{"compound": "cubic intermetallic TiRhAgSn", "space_group": "F-43m", "method": "PET-MAD-S 1.6 (machine-learned potential)", "remark": "without LO-TO splitting", "highest optical phonon frequency at Γ [cm⁻¹]": 188}
{"compound": "KAlO2", "space_group": "Pbca", "system": "-1.6% biaxial strain in the (001) plane", "method": "GGA-PBEsol", "E_strained − E_unstrained [meV atom⁻¹]": 2.260, "mean in-plane stress σ_∥ (positive = tensile) [GPa]": -1.612}
{"compound": "cubic sodium lead rhodium hydride (NaPbRhH6)", "space_group": "F-43m", "method": "BEEF-vdW", "remark": "without LO-TO splitting", "highest optical phonon frequency at Γ [cm⁻¹]": 1799}
{"compound": "Fe2MnPd", "space_group": "Fm-3m", "system": "at 5 GPa", "method": "MS-PBEl", "volume per atom [Å3/atom]": 12.8}